r²SCAN molecular dynamics run on fluorinated anatase TiO2(101), with 5.2 terminal F and 5.2 bridging F per nm², recoil ejection of TiF from the surface, kick along the outward normal to the group TiF as a whole with ligands that it shared with its neighbours, which has 5 Ti-O and 1 F-Ti bonds to the surface and whose Ti lies 2.80 Å below the highest atom, 1.16 nm² cell at 0 K, one trajectory after a recoil of 24.8 eV, the departing fragment being the kicked atoms with any ligands that hung on them, less any that have broken away finished: normal kinetic energy of the departing fragment at 6.46 fs = 22.67 eV, normal kinetic energy of the departing fragment at 13.24 fs = 19.26 eV, normal kinetic energy of the departing fragment at 20.48 fs = 15.76 eV, normal kinetic energy of the departing fragment at 27.1 fs = 12.95 eV, normal kinetic energy of the departing fragment at 35.97 fs = 9.87 eV, normal kinetic energy of the departing fragment at 46.32 fs = 7.01 eV
r²SCAN molecular dynamics run on initially clean Al(111) with 1.2 H atoms added per nm², recoil ejection of AlH from the surface, kick along the outward normal to the group AlH as a whole, which has 9 Al-Al and 2 H-Al bonds to the surface and whose Al lies 0.86 Å below the highest atom, 0.83 nm² cell at 0 K, one trajectory after a recoil of 4.734 eV, the departing fragment being the kicked atoms with any ligands that hung on them, less any that have broken away finished: normal kinetic energy of the departing fragment at 80.79 fs = 1.05 eV, normal kinetic energy of the departing fragment at 99.16 fs = 0.75 eV, normal kinetic energy of the departing fragment at 122.45 fs = 0.56 eV